First-principles data

TaWMo3 (space group I4mm), V substituting for Ta, 11.1% V by HSE -> density of states within about 0.4 eV of the Fermi level 0.317 states/eV per atom
In₃Ir₅ (space group Cmmm, No. 65) by HISS -> density of states within about 0.4 eV of the Fermi level 0.445 states/eV per atom
Zr₁₂HfMg₃ (space group P4/mmm, No. 123), neutral Mg_Zr (site 5 of 5), periodic cell with 32 atoms by OFR2 -> density of states within about 0.4 eV of the Fermi level 1.155 states/eV per atom
MoSi₃C₄ (space group P1, No. 1), neutral V_C (site 2 of 4), periodic cell with 32 atoms by GGA-PBEsol (remark: doubtful: the cells may differ in a second way, such as a distortion that only some of them made, so their differences needn't come from the stated change) -> density of states within about 0.4 eV of the Fermi level 0.295 states/eV per atom
TaCo2Al (space group Fm-3m), Ge substituting for Co, 1 in 16 by r²SCAN -> density of states within about 0.4 eV of the Fermi level 0.181 states/eV per atom, spin polarisation near the Fermi level 79.34 %, net spin moment of the cell 17 μB, largest spin moment on one atom 1.254 μB
In3Al4P4Sb3 (space group R3m), neutral Sb vacancy (site 2 of 3), 42-atom cell by HSE -> density of states within about 0.4 eV of the Fermi level 0.083 states/eV per atom
TaWS3Se (space group Pm), neutral H interstitial, 24-atom cell by rVV10 -> density of states within about 0.4 eV of the Fermi level 0.398 states/eV per atom
V6IrNi (space group Pm-3), Cu substituting for Ir, 1 in 4 by HSE -> density of states within about 0.4 eV of the Fermi level 0.759 states/eV per atom